Calculated properties

[HSE] Sr3BiO6 (R-3), Sb substituting for Bi, 1 in 4 (remark: doubtful: it includes the strain energy of another functional's geometry): ΔE_sub = -2.95 eV
[vdW-DF3-opt2] TaSe2 (P-6m2), Sb substituting for Se (site 3 of 4), 1 in 24 (remark: doubtful: it includes the strain energy of another functional's geometry): ΔE_sub = 2.09 eV
[r²SCAN] BiInMn2O6 (R3), Mg substituting for Mn (site 1 of 2), 1 in 8: ΔE_sub = -1.51 eV
[MACE-MPA-0 (machine-learned potential)] ScGaMgO₄ (scandium gallium magnesium oxide) (R3m, #160), aluminum-for-magnesium substitution (Al_Mg), substitution level 1/4: ΔE_sub = -0.55 eV
[HSE] Nb₈Fe₂PdSb₄ (niobium iron palladium antimonide) (C2, #5), hafnium-for-niobium substitution (Hf_Nb), substitution level 1/16: ΔE_sub = -0.34 eV
[GGA-PBEsol] hexagonal tungstic oxide (P6/mmm, #191), manganese-for-tungsten substitution (Mn_W), substitution level 1/6: ΔE_sub = 5.82 eV
[GGA-PBEsol] Ga₃AlAs₄ (gallium aluminum arsenide) (P-4m2, #115), selenium-for-arsenic substitution (Se_As) (next to 2 Al and 2 Ga), substitution level 1/16 (remark: doubtful): ΔE_sub = 0.24 eV
[MACE-MPA-0 (machine-learned potential)] zircon-type ZrSiO₄, carbon-for-silicon substitution (C_Si), substitution level 1/6: ΔE_sub = 5.89 eV
[r²SCAN] sodium orthogermanate (P-1, #2), sulfur-for-oxygen substitution (S_O) (site 2 of 4), substitution level 1/16: ΔE_sub = 2.18 eV
[vdW-DF2] Ba2MgP2 (Ibam), S substituting for P, 1 in 12 (remark: doubtful: it includes the strain energy of another functional's geometry): ΔE_sub = -0.95 eV
[GGA-PBEsol] titania(B), bismuth-for-titanium substitution (Bi_Ti) (5-fold site), substitution level 1/12: ΔE_sub = 7.79 eV
[PET-OMAD-S (machine-learned potential)] La₂TiIr₃Si₄ (lanthanum titanium iridium silicide) (C222, #21), zinc-for-silicon substitution (Zn_Si) (site 2 of 3), substitution level 1/12: ΔE_sub = 1.15 eV
[HSE] indium(II) telluride (I4/mcm, #140), scandium-for-indium substitution (Sc_In) (4-fold site), substitution level 1/16 (remark: doubtful: it includes the strain energy of another functional's geometry): ΔE_sub = -1.98 eV
[SOGGA] LiWF6 (Fm-3m), Br substituting for F, 1 in 24 (remark: doubtful: it includes the strain energy of another functional's geometry): ΔE_sub = 2.73 eV
[PET-OMat-S (machine-learned potential)] intermetallic Ti₂Rh (I4/mmm, #139), lutetium-for-titanium substitution (Lu_Ti), substitution level 1/18: ΔE_sub = 0.89 eV
[PET-MAD-S 1.6+D3(BJ) (machine-learned potential)] Y2ScInN4 (R3m), Ti substituting for In, 1 in 4: ΔE_sub = -3.28 eV
[r2SCAN+SOC] intermetallic Mo₃Ni (Pm-3n, #223), tantalum-for-molybdenum substitution (Ta_Mo), substitution level 1/24: ΔE_sub = -0.23 eV
[r²SCAN] Ta₃TiVC₅ (tantalum titanium vanadium carbide) (R3m, #160), zirconium-for-tantalum substitution (Zr_Ta) (site 3 of 3), substitution level 1/12 (remark: doubtful: the cells may differ in a second way, such as a distortion that only some of them made, so their differences needn't come from the stated change): ΔE_sub = -0.54 eV
[BLYP] SnSi₃ (tin silicide) (P3m1, #156), aluminum-for-tin substitution (Al_Sn) (site 2 of 2), substitution level 1/8 (remark: doubtful: it includes the strain energy of another functional's geometry): ΔE_sub = -0.72 eV
[GGA-PBEsol] In₅S₈ (indium sulfide) (I-4m2, #119), aluminum-for-indium substitution (Al_In) (4-fold site), substitution level 1/10: ΔE_sub = -0.96 eV
[SevenNet-0 (machine-learned potential)] CaSn₂O₄ (calcium tin oxide) (Imma, #74), antimony-for-tin substitution (Sb_Sn) (6-fold site), substitution level 1/8: ΔE_sub = 1.23 eV
[r²SCAN] cinnabar-type mercury oxide, arsenic-for-mercury substitution (As_Hg), substitution level 1/12 (remark: doubtful: it includes the strain energy of another functional's geometry): ΔE_sub = -0.57 eV
[vdW-DF-cx] GeBi₄STe₆ (P-3m1, #164), antimony-for-bismuth substitution (Sb_Bi) (next to 6 Te), substitution level 1/12 (remark: doubtful: it includes the strain energy of another functional's geometry): ΔE_sub = 0.24 eV
[SevenNet-l3i5 (machine-learned potential)] Y6ZnTe2 (P-62m), Se substituting for Te, 1 in 6: ΔE_sub = -0.17 eV